First-principles data

Calculations on monoclinic C5H7N3S (P21/c) with r2SCAN+rVV10 yield an electron band mass of 3.30 m₀.
With r2SCAN+rVV10, we obtain for C14H13N3OS (P-1) a shear elastic modulus of 4.4 GPa, a modulus of elasticity of 11.9 GPa, a Poisson's ratio (μ) of 0.34, a ρ of 1.45 g/cc, a bulk modulus B of 11.4 GPa and an A^U of 6.8.
With r²SCAN, we obtain for orthorhombic RbYF4 (Cmcm) an effective mass of electrons along the crystallographic b axis of 0.59 m₀, a m_e*[100] of 0.60 m₀ and an effective mass of electrons along the crystallographic c axis of 0.61 m₀.
Calculations on triclinic C8H16F4O2Te (P-1) with r2SCAN+rVV10 shifted to the HSE06 gap yield a static refractive index n(0) of 1.59, a high-frequency dielectric constant of 2.54, a real part of the complex refractive index at 589 nm of 1.61, a long-wavelength birefringence of 0.060, a 589 nm birefringence of 0.066 and an Abbe number V_d of 53.
Calculations on hexagonal KBiZn4O7 (P63mc) with r²SCAN yield a ΔE(VB1–VB2) of 0.00 eV.
With r2SCAN+U+rVV10, we obtain for cubic MnPa6Br15 (Im-3m) a site-projected magnetic moment of Mn of -1.13 μ_B and a site-projected magnetic moment of Pa of 0.84 μ_B.
Calculations on ZrAuZn (P63/mmc) with r²SCAN yield an unscreened Drude plasma energy of 5.36 eV, a smallest principal value of unscreened ħω_p of 3.57 eV, a lowest bulk plasmon energy of 14.16 eV, a −ε_1/ε_2 at 633 nm of 0.10, a solar absorptance of an opaque sample of 38 % and a daylight transmission at 10 nm thickness of 22 %.
Calculations on cubic Cs2KCuCl6 (Fm-3m) with r2SCAN+rVV10 yield a per-atom electron population of the occupied Cs(5p) states of 6.0, a barycentre of the filled part of the Cs 5p band referenced to the valence band edge E_v of -5.97 eV, a per-atom electron population of the occupied K(3p) states of 6.0, a barycentre of the filled part of the K 3p band referenced to the valence band edge E_v of -11.39 eV, a per-atom electron population of the occupied Cu(3d) states of 9.1 and a barycentre of the filled part of the Cu 3d band referenced to the valence band edge E_v of -3.20 eV.